Task: estimate the an optimally tuned hybrid with spin-orbit coupling result for zinc tin oxide (ZnSn$_{3}$O$_{7}$) (P-1).
Answer: calculated band gap 3.60 eV

Q: What does DFT-r2SCAN give for Nb$_{2}$Zr$_{2}$Si$_{4}$Sb$_{2}$SeS (P4mm)?
A: The shear modulus is 94 GPa and the Young's modulus is 227 GPa.